Formula & Space group & Method & avg. Im ε$_{inter}$ for λ from 800 to 2500 nm \\
\hline
MgRhIr$_2$ & Imm2 & r²SCAN & 54 \\